Sc2MnGa5 in I4/mmm, no. 139
functional: r²SCAN
states at the Fermi level: 0.41 per eV per atom

Sc3Zr2Si3 in P63/mcm, no. 193
functional: r²SCAN
states at the Fermi level: 0.84 per eV per atom

ScMnGe in Pnma, no. 62
functional: r²SCAN
states at the Fermi level: 0.64 per eV per atom

Ni2IrPdSi2 in P4mm, no. 99
functional: r²SCAN
states at the Fermi level: 0.33 per eV per atom

La2YAlC in P4/mmm, no. 123
functional: r²SCAN
states at the Fermi level: 0.42 per eV per atom

CaAg2In in Fm-3m, no. 225
functional: r²SCAN
states at the Fermi level: 0.41 per eV per atom

CaAu2In2 in Pnma, no. 62
functional: r²SCAN
states at the Fermi level: 0.36 per eV per atom

Ni4ZnSb in C2/m
functional: r²SCAN
states at the Fermi level: 0.62 per eV per atom

Mg2InGa8 in P4/mmm
functional: r²SCAN
states at the Fermi level: 0.33 per eV per atom

HgSbP in P3m1, no. 156
functional: r2SCAN+rVV10
states at the Fermi level: 0.26 per eV per atom

Ca3Pd5Ga6 in Pmmn, no. 59
functional: r²SCAN
states at the Fermi level: 0.47 per eV per atom

Si64F in P-43m, no. 215
functional: r²SCAN
states at the Fermi level: 0.10 per eV per atom

ScTi4Co5 in P4/mmm
functional: r²SCAN
states at the Fermi level: 0.51 per eV per atom

SrPd2Al2 in I4/mmm, no. 139
functional: r²SCAN
states at the Fermi level: 0.44 per eV per atom

MgGa4Al4 in I4/mmm, no. 139
functional: r²SCAN
states at the Fermi level: 0.36 per eV per atom

Fe5CoSi2 in P-4m2, no. 115
functional: r²SCAN
states at the Fermi level: 0.57 per eV per atom